binary-encounter-Bethe (BEB) theory on G0W0 levels//ωB97X-D3(BJ) predicts that gaseous MoO2Cl(NEtMe) (name: chloro(ethylmethylamido)dioxomolybdenum) (remark: not checked against measurements) has an electron-impact total ionization cross section (TICS) at 10 eV of 0.0215 Å², an electron-impact total ionization cross section (TICS) at 12 eV of 0.379 Å², an electron-impact total ionization cross section (TICS) at 15 eV of 2.26 Å², an electron-impact total ionization cross section (TICS) at 20 eV of 6.91 Å², an electron-impact total ionization cross section (TICS) at 30 eV of 13.8 Å² and an electron-impact total ionization cross section (TICS) at 50 eV of 19.8 Å².
binary-encounter-Bethe (BEB) theory on Hartree-Fock orbitals with an ωB97M-V threshold gives gaseous Hf(GeH3)(NMe2)3 (name: tris(dimethylamido)(germyl)hafnium) (remark: not checked against measurements) an electron-impact total ionization cross section (TICS) at 10 eV of 1.25 Å², an electron-impact total ionization cross section (TICS) at 12 eV of 2.97 Å², an electron-impact total ionization cross section (TICS) at 15 eV of 6.37 Å², an electron-impact total ionization cross section (TICS) at 20 eV of 13.3 Å², an electron-impact total ionization cross section (TICS) at 30 eV of 23.4 Å² and an electron-impact total ionization cross section (TICS) at 50 eV of 31.3 Å².
binary-encounter-Bethe (BEB) theory on Hartree-Fock orbitals with an ωB97M-V threshold predicts that gaseous ZnMe2(PMe3) (name: dimethyl(trimethylphosphine)zinc) (remark: not checked against measurements) has an electron-impact total ionization cross section (TICS) at 10 eV of 0.518 Å², an electron-impact total ionization cross section (TICS) at 12 eV of 1.26 Å² and an electron-impact total ionization cross section (TICS) at 15 eV of 3.18 Å².
binary-encounter-Bethe (BEB) theory on G0W0 levels//ωB97X-D3(BJ) predicts that gaseous Ti(MeCp)F3 (name: trifluoro(methylcyclopentadienyl)titanium) (remark: not checked against measurements) has an electron-impact total ionization cross section (TICS) at 10 eV of 0.0518 Å², an electron-impact total ionization cross section (TICS) at 12 eV of 0.532 Å², an electron-impact total ionization cross section (TICS) at 15 eV of 1.61 Å², an electron-impact total ionization cross section (TICS) at 20 eV of 5.62 Å², an electron-impact total ionization cross section (TICS) at 30 eV of 12.0 Å² and an electron-impact total ionization cross section (TICS) at 50 eV of 18.0 Å².